| Formula | Symmetry | Case | Method | Remark | Result | measured |
|---|---|---|---|---|---|---|
| Hf2ZrS2Se4 | P-3m1 | Ta substituting for Zr, 1 in 4 | RS-DDH | doubtful | cell spin magnetic moment 0.500 μB; maximum local spin moment 0.159 μB | - |
| RhPdCuAl | F-43m | neutral Cu-on-Al antisite, 32-atom cell, from the pure elements | r2SCAN | - | formation energy E_f 2.60 eV | - |
| calcium iron carbide (CaFeC) | No. 129 | - | PBEsol | - | density of states within about 0.2 eV of the Fermi energy 0.591 states/eV per atom; isotropic shear modulus μ (Hill approximation) 45.51 GPa; isotropic Young's modulus in the Voigt–Reuss–Hill (VRH) scheme 111.5 GPa; single-crystal elastic constant C11 206.3 GPa; single-crystal elastic constant C12 33.31 GPa; single-crystal elastic constant C13 21.60 GPa | - |
| Ag2CdSnS4 | Pmn21 | - | r2SCAN | - | formation enthalpy -0.46 eV/atom | Ag2CdSnS4 (phase not stated): formation enthalpy -383.3 kJ/mol (298 K) |
| Pd₄Cu₅ intermetallic | No. 71 | (001) surface plane, 10.6 Å thin film | HSE06 | - | work function φ 4.83 eV | - |
| BaCd intermetallic | No. 221 | (110) surface plane, 14.7 Å thin film | HSE06 | - | work function φ 2.52 eV | - |
| MgCdSSe | P3m1 | neutral Cd vacancy (site 1 of 3), 48-atom cell, from the pure elements | LDA | doubtful: it includes the strain energy of another functional's geometry | formation energy E_f 3.71 eV | - |
| Pt₅NiCu₆ intermetallic | No. 71 | (001) surface plane, 5.7 Å thin film | PBEsol+SOC | doubtful | density of states within about 0.2 eV of the Fermi energy 1.111 states/eV per atom | - |
| PbSi₅Ge₆ | No. 156 | - | AM05 | - | density of states within about 0.4 eV of the Fermi energy 0.176 states/eV per atom | - |
| (100)-oriented Cu₂GeSSe₂ surface | No. 44 | 11.7 Å thin film | r2SCAN | - | work function φ 5.30 eV | - |
| vanadium sulfide (VS₂) | No. 186 | Bi replacing vanadium (Bi_V), site fraction 1/8 | rev-vdW-DF2 | - | density of states within about 0.4 eV of the Fermi energy 0.617 states/eV per atom; degree of spin polarisation around EF 27.31 %; cell spin magnetic moment 4.582 μB; maximum local spin moment 1.121 μB | - |
| HgC4N2H4Br2 | C2/m | (100) surface, 6.0 Å film | MS2 | - | electron affinity 3.71 eV | - |
| BiAuRb₂Cs₃Sb | No. 160 | - | AM05 | doubtful: it includes the strain energy of another functional's geometry | formation enthalpy -0.40 eV/atom | - |
| Fe2ZrSi2 | I4/mmm | (100) surface, 3.8 Å film | r2SCAN | doubtful: it includes the strain energy of another functional's geometry | surface formation energy 2.22 J/m2 | - |
| Y6GaSb2 | P31m | neutral Sb vacancy, 27-atom cell | r2SCAN | - | density of states within about 0.4 eV of the Fermi energy 1.222 states/eV per atom | - |
| MnAl₁₂ intermetallic | No. 204 | - | optB88-vdW | - | density of states within about 0.4 eV of the Fermi energy 0.296 states/eV per atom | - |
| (100)-oriented perovskite SnCdO₃ surface | - | 11.2 Å thin film | MS0 | doubtful: it includes the strain energy of another functional's geometry | surface formation energy 1.22 J/m2 | - |
| rubidium sodium iridium chloride (Rb₂NaIrCl₆) | No. 87 | neutral missing Cl atom (VCl) (6-fold site), 30-site supercell | PBEsol+SOC | - | cell spin magnetic moment 0.941 μB; maximum local spin moment 0.506 μB; largest absolute orbital contribution to an atom's magnetic moment 0.079 μB | - |
| cobalt silver selenide (Co₄AgSe₈) | No. 216 | (001) surface plane, 10.0 Å thin film | PBEsol | - | work function φ 5.22 eV | - |
| MgTaGe | P4/nmm | - | HSE06 | - | density of states within about 0.2 eV of the Fermi energy 0.305 states/eV per atom | - |
| Hf₅Pt₃ intermetallic | No. 193 | neutral missing Pt atom (VPt), 32-atom supercell, Pt-rich conditions | MS-PBEl | doubtful: it includes the strain energy of another functional's geometry | formation energy E_f 4.48 eV | - |
| Mg₆Tl₃InGa₆ intermetallic | No. 5 | - | r2SCAN | doubtful: it includes the strain energy of another functional's geometry | formation enthalpy -0.01 eV/atom | - |
| Ti2CO | - | (110) film, about 8 Å thick | HSE06 | - | density of states within about 0.2 eV of the Fermi energy 0.229 states/eV per atom | - |
| MgSc₄Ir₂Cu intermetallic | No. 166 | neutral missing Cu atom (VCu), pure-element reservoirs, 32-atom supercell | r2SCAN | - | formation energy E_f 0.46 eV | - |